tetragonal SrAgIrGe<sub>2</sub> (I-4m2) | DFT-PBEsol | second-order elastic constant C<sub>33</sub> 129.0 GPa | second-order elastic constant C<sub>44</sub> 47.52 GPa | Drude ħω_p (rms average over x, y and z) 4.692 eV | bare in-plane plasma frequency ω<sub>p</sub>,ab 4.686 eV | Drude plasma energy ħω_p along the c axis 4.705 eV | orientation-averaged ρλ product 13.79 10⁻¹⁶ Ω m²
TiNbSb (I4/mmm) | DFT-PBEsol | second-order elastic constant C<sub>33</sub> 274.7 GPa | second-order elastic constant C<sub>44</sub> 31.15 GPa | ν<sub>VRH</sub> 0.392
tetragonal Y<sub>3</sub>CuZn<sub>2</sub> (P4/mmm) | DFT-HSE06 | second-order elastic constant C<sub>33</sub> 100.0 GPa | second-order elastic constant C<sub>44</sub> 39.70 GPa | ν<sub>VRH</sub> 0.272 | longitudinal sound velocity v<sub>l</sub> (polycrystalline) 4.376 km s⁻¹ | S-wave velocity of the polycrystalline material 2.451 km s⁻¹ | Debye temperature derived from elastic moduli 287.6 K
tetragonal Cd<sub>2</sub>SiTe<sub>4</sub> (I-42m) | DFT-PBEsol | second-order elastic constant C<sub>33</sub> 32.06 GPa | second-order elastic constant C<sub>44</sub> 18.94 GPa | ν<sub>VRH</sub> 0.295 | longitudinal sound velocity v<sub>l</sub> (polycrystalline) 2.765 km s⁻¹ | S-wave velocity of the polycrystalline material 1.490 km s⁻¹ | Debye temperature derived from elastic moduli 154.0 K
hexagonal Zr<sub>3</sub>Ag<sub>2</sub>PdAl<sub>3</sub> (P-62m) | DFT-PBEsol | second-order elastic constant C<sub>33</sub> 184.3 GPa | second-order elastic constant C<sub>44</sub> 88.23 GPa | ν<sub>VRH</sub> 0.297 | longitudinal sound velocity v<sub>l</sub> (polycrystalline) 5.551 km s⁻¹ | S-wave velocity of the polycrystalline material 2.981 km s⁻¹ | Debye temperature derived from elastic moduli 378.5 K
rhombohedral VMo<sub>2</sub>CrO<sub>6</sub> (R3) | DFT-PBEsol | second-order elastic constant C<sub>33</sub> 534.2 GPa | second-order elastic constant C<sub>44</sub> 203.7 GPa | ν<sub>VRH</sub> 0.343 | longitudinal sound velocity v<sub>l</sub> (polycrystalline) 7.808 km s⁻¹ | S-wave velocity of the polycrystalline material 3.814 km s⁻¹ | Debye temperature derived from elastic moduli 599.6 K
rhombohedral Sc<sub>2</sub>Ir<sub>3</sub>Ga (R-3m) | DFT-PBEsol | second-order elastic constant C<sub>33</sub> 322.5 GPa | second-order elastic constant C<sub>44</sub> 56.46 GPa | Drude ħω_p (rms average over x, y and z) 4.074 eV | bare in-plane plasma frequency ω<sub>p</sub>,ab 3.189 eV | Drude plasma energy ħω_p along the c axis 5.428 eV | orientation-averaged ρλ product 12.52 10⁻¹⁶ Ω m²
trigonal Co<sub>2</sub>Sn<sub>3</sub> (P-3m1) | DFT-PBEsol | second-order elastic constant C<sub>33</sub> 203.9 GPa | second-order elastic constant C<sub>44</sub> 61.71 GPa | ν<sub>VRH</sub> 0.342 | longitudinal sound velocity v<sub>l</sub> (polycrystalline) 4.436 km s⁻¹ | S-wave velocity of the polycrystalline material 2.175 km s⁻¹ | Debye temperature derived from elastic moduli 281.1 K
hexagonal ordered Mg<sub>0.75</sub>Cd<sub>0.25</sub>O (P-6m2) | DFT-PBEsol | second-order elastic constant C<sub>33</sub> 210.4 GPa | second-order elastic constant C<sub>44</sub> 72.85 GPa | ν<sub>VRH</sub> 0.350 | longitudinal sound velocity v<sub>l</sub> (polycrystalline) 6.567 km s⁻¹ | S-wave velocity of the polycrystalline material 3.152 km s⁻¹ | Debye temperature derived from elastic moduli 455.7 K
hexagonal WNbS<sub>2</sub>Se<sub>2</sub> (P-6m2) | rVV10 | second-order elastic constant C<sub>33</sub> 58.44 GPa | second-order elastic constant C<sub>44</sub> 10.21 GPa | ν<sub>VRH</sub> 0.274
Sr2PtRh3 (R-3m) | DFT-HSE06 | second-order elastic constant C<sub>33</sub> 198.8 GPa | second-order elastic constant C<sub>44</sub> 54.70 GPa | ν<sub>VRH</sub> 0.303 | longitudinal sound velocity v<sub>l</sub> (polycrystalline) 4.438 km s⁻¹ | S-wave velocity of the polycrystalline material 2.360 km s⁻¹ | Debye temperature derived from elastic moduli 294.2 K
Sc2In2GaN5 (R3m) | DFT-PBEsol | second-order elastic constant C<sub>33</sub> 380.3 GPa | second-order elastic constant C<sub>44</sub> 90.55 GPa | ν<sub>VRH</sub> 0.276 | longitudinal sound velocity v<sub>l</sub> (polycrystalline) 7.122 km s⁻¹ | S-wave velocity of the polycrystalline material 3.965 km s⁻¹ | Debye temperature derived from elastic moduli 584.6 K